First-principles data

| compound | space group | case | measured | theory | remark | result |
|---|---|---|---|---|---|---|
| MnFe2CoB2 | Cm | - | - | MS2 | doubtful: it includes the strain energy of another functional's geometry | formation energy -0.23 eV/atom |
| luzonite-type In0.25Ga0.75As | - | under biaxial strain of +2.4% in the (001) plane | - | PBEsol | - | density 5.271 g/cm³; mean distance to the nearest neighbour 2.502 Å; shortest distance from As to its first shell of neighbours 2.485 Å; longest distance from As to its first shell of neighbours 2.612 Å; strain normal to the (001) plane -2.311 % |
| RbC8 | P6/mmm, #191 | under biaxial strain of +1% in the (0001) plane | - | PBE+D3 | - | volume 13.8 Å³/atom |
| Bi2S3 | R-3m, #166 | under biaxial strain of +1.5% in the (0001) plane | unstrained Bi2S3 (orthorhombic, Pnma): band gap = 1.3 eV | GW (G0W0 from PBE) | - | calculated band gap 1.00 eV |